Computed values

| Compound | Symmetry | Case | Method | Remark | Result |
|---|---|---|---|---|---|
| CaPb4S5 | I4/m | neutral Pb vacancy, 30-atom cell, from the pure elements | DFT-LDA | - | formation energy E_f 2.4 eV |
| Y2LuScO6 | P-6m2 | (11-20) surface, 3.6 Å film | r²SCAN | - | theoretical energy band gap 3.7 eV |
| AlIr₂W | P4/mmm, tetragonal | - | GGA-PBEsol | - | bulk modulus K 299 GPa |
| ordered La₄As₂.₅P₀.₅ | I4̄, tetragonal | - | GGA-PBEsol | - | formation enthalpy -1.4 eV per atom |
| PoTb | Fm3̄m, cubic | (110) slab, 9.0 Å thick film | GGA-PBEsol | - | nearest-neighbor distance averaged over all atoms 3.124 angstrom; distance between the top and bottom atomic planes of the slab 7.186 angstrom; minimum distance between any two atoms 3.065 angstrom |
| ordered Sn₀.₅Si₂.₅C | P4̄2m, tetragonal | - | r²SCAN | - | theoretical density 3.798 g/cc; nearest-neighbor distance averaged over all atoms 2.078 angstrom; cell length a 4.487 angstrom; unit cell dimension c 6.147 angstrom; C–neighbour distance averaged over the 4 closest atoms 1.892 angstrom |
| ordered IrRhZnAl₀.₅In₀.₅ | P4̄2m, tetragonal | - | r²SCAN | - | theoretical density 12.61 g/cc; nearest-neighbor distance averaged over all atoms 2.610 angstrom; cell length a 6.104 angstrom; unit cell dimension c 6.100 angstrom; Al–neighbour distance averaged over the 8 closest atoms 2.618 angstrom; In–neighbour distance averaged over the 8 closest atoms 2.679 angstrom |
| AgBO₄Zn₂ | I4̄2m, tetragonal | (100) slab, 9.5 Å thick film | HSE03 | - | theoretical energy band gap 1.9 eV |
| CuPt₈ | I4/mmm, tetragonal | - | r²SCAN | - | theoretical density 20.04 g/cc; nearest-neighbor distance averaged over all atoms 2.716 angstrom; cell length a 8.297 angstrom; unit cell dimension c 3.910 angstrom; Pt–neighbour distance averaged over the 12 closest atoms 2.770 angstrom |
| InTa₃ | P4/mmm, tetragonal | - | optB88-vdW | - | D(E) averaged from about 0.4 eV below to about 0.4 eV above E_F 0.590 states/eV per atom |
| BaO₅Se₂ | C2/c, monoclinic | two-dimensional crystal, 2-layer slab | HSE06+D3 | - | theoretical minimum vertical band gap 4.696 eV |
| Ag₃AlBa₃Cd₂Ge₆ | F222, orthorhombic | - | r²SCAN | - | theoretical density 6.704 g/cc; nearest-neighbor distance averaged over all atoms 2.815 angstrom; cell length a 6.504 angstrom; b lattice parameter 11.11 angstrom; unit cell dimension c 19.52 angstrom; Al–neighbour distance averaged over the 4 closest atoms 2.660 angstrom |
| AuGa₆Y | P4/mmm, tetragonal | palladium-for-gold substitution (PdAu), substituted fraction x = 1/4 | SOGGA11 | - | D(E) averaged from about 0.4 eV below to about 0.4 eV above E_F 0.287 states/eV per atom |
| FeIr₈ | I4/mmm, tetragonal | - | MACE-MPA-0 (machine-learned potential) | - | V/N 14 Å^3/atom |
| Hg₃Te₇Zn₄ | Cm, monoclinic | aluminum-for-zinc substitution (AlZn) (site 1 of 4), substituted fraction x = 1/12 | DFT-LDA | - | theoretical HOMO-LUMO energy gap ΔE_HL 0.000 eV |
| CrCu₂S₈Ti₃ | R3̄m, rhombohedral | tellurium-for-sulfur substitution (TeS) (next to 1 Cu and 3 Ti), substituted fraction x = 1/16 | r²SCAN | not the ground state | cell length a 7.055 angstrom; unit cell dimension c 17.63 angstrom; doped-site bond distance d_avg, averaged over the 4 nearest neighbours 2.646 angstrom; volume change per atom 2.634 % |
| Hf2PdGe2 | P4/mbm | (100) surface, 9.8 Å film | HSE | doubtful: it includes the strain energy of another functional's geometry | surface energy σ 1.9 J/m² |
| ordered Sn₀.₅Ge₀.₅Se₂ | Pc, monoclinic | neutral native germanium interstitial (Geᵢ), 36-atom host supercell, chemical potentials taken from the elemental phases | PET-MAD-S 1.6 (machine-learned potential) | - | formation energy E_f 1.5 eV |
| Ag₃RbSe₂ | P3̄m1, trigonal | neutral native silver interstitial (Agᵢ), supercell of 36 atoms | HSE | - | theoretical maximum bandgap in the neighbourhood of the Fermi energy 1.829 eV; theoretical HOMO-LUMO energy gap ΔE_HL 0.000 eV |
| ordered Sn₀.₀₆₂₅Ge₀.₈₇₅Si₀.₀₆₂₅ | P3m1, trigonal | neutral germanium vacancy (VGe) (site 3 of 14), 64-atom host supercell, chemical potentials taken from the elemental phases | optB88-vdW | doubtful: it includes the strain energy of another functional's geometry | formation energy E_f 1.1 eV |
| ScPdAuAg | I-4m2 | (100) surface, 4.0 Å film | HSE | doubtful: it includes the strain energy of another functional's geometry | surface energy σ 1.2 J/m² |
| BaCuGa₄Pt₂ | R3̄m, rhombohedral | - | r²SCAN | - | D(E) averaged from about 0.4 eV below to about 0.4 eV above E_F 0.394 states/eV per atom |
| chalcopyrite BCuSe₂ | - | iron-for-boron substitution (FeB), substituted fraction x = 1/10 | r2SCAN+rVV10 | - | total spin moment m_s of the cell 5 Bohr magnetons; largest on-site spin moment 3.489 Bohr magnetons |
| MgO₃Se | Pnma, orthorhombic | (100) slab, 11.8 Å thick film | r²SCAN | - | nearest-neighbor distance averaged over all atoms 1.799 angstrom; distance between the top and bottom atomic planes of the slab 10.87 angstrom; minimum distance between any two atoms 1.710 angstrom |
| Tl3In3Ga2C6 | Pm | - | OFR2 | doubtful: it includes the strain energy of another functional's geometry | formation enthalpy 1.0 eV per atom |
| Se₃TaTl | Pnma, orthorhombic | (001) slab, 7.4 Å thick film | GGA-PBEsol | - | E_vac − E_CBM 4.8 eV |
| FOPu | P4/nmm, tetragonal | (100) slab, 5.9 Å thick film | r²SCAN | - | ionisation energy 1.9 eV |
| In₃La₅ | I4/mcm, tetragonal | (101) slab, 5.5 Å thick film | r²SCAN | - | E_vac − E_F 2.9 eV |
| BrNaO₂ | P2₁/c, monoclinic | - | HSE | - | theoretical maximum bandgap in the neighbourhood of the Fermi energy 3.764 eV; theoretical HOMO-LUMO energy gap ΔE_HL 3.764 eV |
| MoN₄Ta₃ | P2/m, monoclinic | - | HSE | - | D(E) averaged from about 0.2 eV below to about 0.2 eV above E_F 0.294 states/eV per atom |
| Ge3Si5C6 | P1 | N substituting for C (site 6 of 6), 1 in 12 | mBEEF | - | D(E) averaged from about 0.4 eV below to about 0.4 eV above E_F 0.087 states/eV per atom |
| BaInTeO6 | P312 | (11-20) surface, 8.2 Å film | HSE | - | E_vac − E_F 7.6 eV |